Computed values

Task: estimate the ωB97X-D3(BJ) result for gaseous Ta(SiMe3)F4 (name: tetrafluoro(trimethylsilyl)tantalum).
Answer: θ$_{max}$(F–Ta–Si) 111 °

Q: What does ωB97X-D3(BJ) give for gaseous Ta(SiH3)F4⁻ (doublet, anion of: tetrafluoro(silyl)tantalum)?
A: The θ$_{max}$(F–Ta–Si) is 107 °.